With DFT (r2SCAN), we obtain for the point defect Co$_\text{i}$ in wurtzite aluminium nitride (P6$_{3}$mc, No. 186) (q = +1, spin state 2S = 2) a distance from Co to N (the 3 nearest N) of 2.07 Å, a stretching force constant between Co and N (the 3 nearest N) of 7.3 eV/Å², a distance from Co to Al (the 3 nearest Al) of 2.21 Å, a stretching force constant between Co and Al (the 3 nearest Al) of 9.2 eV/Å², a distance from Co to N (the 4th to 6th nearest N) of 2.34 Å and a stretching force constant between Co and N (the 4th to 6th nearest N) of 0.9 eV/Å².